Calculated properties

At the DFT-r2SCAN level, Ti$_{2}$PtP$_{2}$ in P6$_{3}$/mmc shows a nearest neighbours (Pt–P) of 2.22 Å and a nearest neighbours (Ti–P) of 2.53 Å.
At the DFT-r2SCAN level, Sc5Zn in C2/m shows a nearest neighbours (Sc–Zn) of 2.81 Å and a nearest neighbours (Sc–Sc) of 3.06 Å.
At the DFT-r2SCAN level, Ca$_{2}$PtGa$_{10}$ in I4/mmm shows a nearest neighbours (Ga–Ga) of 2.44 Å, a nearest neighbours (Pt–Ga) of 2.57 Å and a nearest neighbours (Ca–Ga) of 3.20 Å.
At the DFT-r2SCAN level, LaCe$_{2}$Pd$_{4}$Si$_{4}$ in Immm shows a nearest neighbours (Pd–Si) of 2.42 Å, a nearest neighbours (Si–Si) of 2.43 Å, a nearest neighbours (Ce–Si) of 3.18 Å and a nearest neighbours (La–Pd) of 3.22 Å.